Formula  System  Functional  Remark  Co-adsorption energy of both molecules before reaction (negative if bound) [eV]
amorphous SiO2 with an areal fluorine density of 4.1 atoms/nm²  etch step (*O)2SiF2 + HF(g) + NH3(g) → (*O)SiF3 + *OH + NH3(g) (HF breaking the Si-O back bond, with NH3 as the proton's relay), at the Si that starts bonded to F at 1.56, F at 1.58, O at 1.60 and O at 1.61 Å, whose 1.61 Å bond breaks, 1.45 nm² cell  r²SCAN+rVV10  not checked against measurements; a lower adsorbed state, with the proton already passed, may exist; one patch of a glass that a learned potential made; one site of one small amorphous model; the surface is metastable, as it has a lower form  -1.41